Computed values

Compound  System  Method  Remark  Quadrupole coupling C_Q of ⁶⁷Zn [MHz]
amorphous-phase InGaZnO₄  Zn atom (bonded to 5 O; 3.80 Å from the defect) at an O vacancy holding one H (charge -1; as H on metal; the missing O was bonded to 1 In and 3 Ga; nearest metals Ga at 2.0 Å, Ga at 2.2 Å, Ga at 2.5 Å, In at 2.5 Å and In at 2.9 Å)  HSE06 on r2SCAN geometries  such values missed their lab check; a learned potential made the glass; metals trap two of the electrons, and in HSE06 such forms are almost never as stable as charge +1  22.7